Calculated properties

Calculations on a sheet of BiSbTe3 [C2/m] (2 layers) with DFT-HSE06 yield an electron affinity of 4.29 eV.
Calculations on the scheelite-type O4RbTc (001) surface (13.1 Å slab) with MS2 yield an electron affinity of 3.87 eV.
With DFT-PBEsol, we obtain for a 2D slab of ordered Mg0.5Zn0.5Br1.75Cl0.25 an electron affinity of 3.51 eV.
With SCAN, we obtain for the CdPbS2 (10-10) surface [R-3m] (4.6 Å slab) an electron affinity of 3.83 eV.
Calculations on the Al3AsP2 (100) surface [Imm2] (3.9 Å slab) with PBE+D3 yield an electron affinity of 3.73 eV.
With RPBE, we obtain for the ordered Sn0.5Ge0.5Se0.25Te0.75 (010) surface [Cm] (4.3 Å slab) an electron affinity of 3.57 eV.
Calculations on the (100) surface of In2NP [Pmn21] (7.6 Å film) with DFT-PBEsol yield an electron affinity of 4.43 eV.
With DFT-PBEsol, we obtain for the CdO (001) surface [P42/mnm] (3.6 Å slab) an electron affinity of 4.76 eV.